DFT results

When Rb<sub>2</sub>LiIrF<sub>6</sub> (#225) is calculated with r2SCAN meta-GGA, the nearest-neighbour Ir–F distance is 2.03 angstrom, the nearest-neighbour Li–F distance is 2.10 angstrom and the nearest-neighbour Rb–F distance is 2.92 angstrom. When CsGaSn<sub>2</sub>F<sub>8</sub> (#2) is calculated with r2SCAN meta-GGA, the nearest-neighbour Ga–F distance is 1.89 angstrom, the nearest-neighbour Sn–F distance is 2.01 angstrom and the nearest-neighbour Cs–F distance is 2.92 angstrom. When Cu<sub>10</sub>Al<sub>3</sub> (#176) is calculated with r2SCAN meta-GGA, the nearest-neighbour Cu–Al distance is 2.55 angstrom and the shortest Cu–Cu distance is 2.55 angstrom. We ran r²SCAN+rVV10 on C<sub>15</sub>H<sub>12</sub>ClFN<sub>2</sub>O<sub>5</sub> (#2) and found that its nearest-neighbour C–Cl distance is 1.71 angstrom. When Pu<sub>2</sub>BrF<sub>4</sub> (#166) is calculated with r2SCAN meta-GGA, the nearest-neighbour Pu–F distance is 2.41 angstrom and the nearest-neighbour Br–F distance is 3.28 angstrom. We ran r2SCAN meta-GGA on La<sub>2</sub>IrCu (#11) and found that its nearest-neighbour Ir–Cu distance is 2.79 angstrom and its nearest-neighbour La–Ir distance is 2.98 angstrom. When C<sub>12</sub>H<sub>22</sub>Br<sub>2</sub>MgN<sub>10</sub>O<sub>6</sub> (#2) is calculated with r²SCAN+rVV10, the nearest-neighbour O–H distance is 0.97 angstrom, the nearest-neighbour N–H distance is 1.04 angstrom, the nearest-neighbour C–H distance is 1.08 angstrom, the shortest N–N distance is 1.31 angstrom, the nearest-neighbour C–N distance is 1.33 angstrom and the shortest C–C distance is 1.38 angstrom. When La2Ga5Al (Amm2) is calculated with r2SCAN meta-GGA, the nearest-neighbour Ga–Al distance is 2.72 angstrom, the shortest Ga–Ga distance is 2.74 angstrom and the nearest-neighbour La–Ga distance is 3.17 angstrom. When LiSn3I8 (R-3m) is calculated with r²SCAN+rVV10, the nearest-neighbour Li–I distance is 3.01 angstrom and the nearest-neighbour Sn–I distance is 3.11 angstrom. We ran r2SCAN meta-GGA on V<sub>6</sub>RuIr<sub>5</sub> (#65) and found that its nearest-neighbour V–Ru distance is 2.63 angstrom and its nearest-neighbour V–Ir distance is 2.64 angstrom. When Sr3Cu2In7 (R-3m) is calculated with r2SCAN meta-GGA, the nearest-neighbour Cu–In distance is 2.70 angstrom, the shortest In–In distance is 3.03 angstrom, the nearest-neighbour Sr–Cu distance is 3.57 angstrom and the nearest-neighbour Sr–In distance is 3.62 angstrom. We ran r²SCAN+rVV10 on C<sub>13</sub>H<sub>10</sub>ClNO<sub>2</sub> (#1) and found that its nearest-neighbour C–H distance is 1.08 angstrom, its nearest-neighbour C–O distance is 1.22 angstrom, its shortest C–C distance is 1.35 angstrom, its nearest-neighbour C–N distance is 1.38 angstrom and its nearest-neighbour C–Cl distance is 1.74 angstrom.